Crystal	Symmetry	Case	Method	Remark	Result
Sc6ON4	C2/m	-	HSE	-	density of states within about 0.4 eV of the Fermi level 0.228 states/eV per atom; energy of mixing from Sc6N5 and Sc6O5 in the C2/m structure -40.62 meV/atom
tetragonal AuZr$_4$As	P4/mcc	-	r2SCAN+D3(BJ)	-	density of states within about 0.4 eV of the Fermi level 0.716 states/eV per atom
cubic CoMo$_3$	Pm$\bar{3}$n	Pd-on-Co substitution, 1 out of 8	GGA-PBEsol	-	density of states within about 0.4 eV of the Fermi level 1.123 states/eV per atom; spin polarisation near the Fermi level -14.47 %; net spin moment of the cell 8.532 μB; largest spin moment on one atom 0.930 μB
tetragonal GaPd$_5$Y	P4/mmm	Sn-on-Ga substitution, 1 out of 4	MACE-MPA-0 (machine-learned potential)	-	substitution energy 0.17 eV
La2MnZnN	P4/mmm	neutral Zn-on-La antisite, 30-atom cell	HSE	-	density of states within about 0.4 eV of the Fermi level 0.491 states/eV per atom; net spin moment of the cell 0.001 μB; largest spin moment on one atom 3.491 μB
Fe2Ir	C2/m	-	GGA-PBEsol	doubtful: it relaxed to a cell whose proportions differ from the given one's by over 8%	volume 12.0 Å³ per atom
tetragonal NiNbGe	I4/mmm	-	PET-OMat-S (machine-learned potential)	-	shear modulus (Hill average) 86.26 GPa; Young's modulus (Hill average) 222.8 GPa; elastic constant C11 252.9 GPa; elastic constant C12 139.2 GPa; elastic constant C13 127.7 GPa; elastic constant C33 314.3 GPa
tetragonal NiMgN	P4/mmm	(110) face, 8.8 Å slab	LDA	doubtful: it includes the strain energy of another functional's geometry	surface energy 1.03 J/m²
tetragonal PtRhScY	P4mm	neutral Pt antisite on the Rh site, 32-atom host supercell	GGA-PBEsol	-	density of states within about 0.4 eV of the Fermi level 0.578 states/eV per atom
orthorhombic Ga$_2$Ru	Fddd	(001) face, 8.7 Å slab	HSEsol	-	work function 4.43 eV
monoclinic W$_3$S$_4$Te$_2$	Cm	free-standing 2D crystal, 2-layer stack	HSE06+D3(BJ)	-	calculated smallest direct gap 0.925 eV
tetragonal ordered Ta$_{0.5}$Nb$_{0.5}$SiP	P4mm	S-on-P substitution (next to 4 Nb, 4 P and 1 Ta), 1 out of 16	GGA-PBEsol	-	substitution energy -0.06 eV
Ag$_3$PtMg$_2$O$_6$	-	(010) thin film, ~14 Å thick ({11-20} of the parent hexagonal lattice), outermost Mg replaced by Ba	HISS	-	calculated band gap 0.00 eV
monoclinic Sb$_4$Te$_3$	C2/m	Mn-on-Sb substitution (site 4 of 4), 1 out of 24	rVV10	-	substitution energy 0.37 eV
TaAu5	P-62m	(10-10) surface, 4.3 Å film	r²SCAN	-	work function 5.17 eV
Co5Pt4	-	(110) film, about 11 Å thick ({100} on the underlying cubic axes), with Cu for the outermost Co	GGA-PBEsol	-	density of states within about 0.2 eV of the Fermi level 1.003 states/eV per atom; spin polarisation near the Fermi level -54.84 %; largest spin moment on one atom 1.904 μB